Ta on S's site in realgar (As4S4) (space group P21/c) was studied in r²SCAN+rVV10, against HSE06's band edges, where its donor ionization energy equals 1.90 eV, its acceptor level position above Ev equals 0.83 eV and its deepest defect energy level (above the VBM or below the CBM, whichever is closer) equals 0.83 eV.

A C_i center in Ag2ZnIn2S5 (space group Cm) was studied in r²SCAN, against HSE06's band edges, where its donor ionization energy equals 1.16 eV and its deepest defect energy level (above the VBM or below the CBM, whichever is closer) equals 0.09 eV.

Within r²SCAN, against HSE06's band edges, a Si_i center in IrN2 (space group P2_1/c) is found to have a donor ionization energy of 0.70 eV, an acceptor level position above Ev of 0.80 eV and a deepest defect energy level (above the VBM or below the CBM, whichever is closer) of 0.44 eV.

A Br_i center in BeCdGe2As4 (space group I-4) was studied in r²SCAN, against HSE06's band edges, where its donor ionization energy equals 0.32 eV, its acceptor level position above Ev equals 0.87 eV and its deepest defect energy level (above the VBM or below the CBM, whichever is closer) equals 0.32 eV.

Within r²SCAN+rVV10, against HSE06's band edges, an As_Ge center in GeSe2 (space group Fdd2) is found to have a donor ionization energy of 1.52 eV, an acceptor level position above Ev of 1.32 eV and a deepest defect energy level (above the VBM or below the CBM, whichever is closer) of 1.16 eV.

Within r²SCAN, against HSE06's band edges, an Y_Zr center in ferroelectric orthorhombic ZrO2 is found to have a donor ionization energy of 4.82 eV, an acceptor level position above Ev of 0.73 eV and a deepest defect energy level (above the VBM or below the CBM, whichever is closer) of 0.73 eV.

Within r²SCAN, against HSE06's band edges, a H_i center in Pb3TiO5 (space group P2_1) is found to have a donor ionization energy of 1.00 eV, a deepest defect energy level (above the VBM or below the CBM, whichever is closer) of 1.00 eV, an acceptor level position above Ev of 2.56 eV and a defect formation energy of the +1 hydrogen interstitial at the valence band edge with respect to gaseous H2 of -1.16 eV.

Within r²SCAN, against HSE06's band edges, a Ni_i center in YZrO3 (space group C2) is found to have a donor ionization energy of 0.57 eV.

A Ta_Ti center in La2Ti2O7 (space group P2_1) was studied in r²SCAN, against HSE06's band edges, where its donor ionization energy equals 0.37 eV and its deepest defect energy level (above the VBM or below the CBM, whichever is closer) equals 0.37 eV.

Within r²SCAN+rVV10, against HSE06's band edges, a Sb_S center in SbS2 (space group C2/m) is found to have a donor ionization energy of 1.12 eV, an acceptor level position above Ev of 0.60 eV and a deepest defect energy level (above the VBM or below the CBM, whichever is closer) of 0.60 eV.

Sb on S's site in Mg3HgS4 (space group P-43m) was studied in r²SCAN, against HSE06's band edges, where its donor ionization energy equals 1.58 eV, its acceptor level position above Ev equals 1.92 eV, its deepest defect energy level (above the VBM or below the CBM, whichever is closer) equals 1.39 eV, its defect luminescence band maximum equals 1.44 eV and its classical capture barrier height in the configuration coordinate diagram equals 1.08 eV.

Within r²SCAN, against HSE06's band edges, an In_Sn center in Al4SnO7 (space group Pmn2_1) is found to have a donor ionization energy of 3.55 eV, an acceptor level position above Ev of 2.35 eV and a deepest defect energy level (above the VBM or below the CBM, whichever is closer) of 2.32 eV.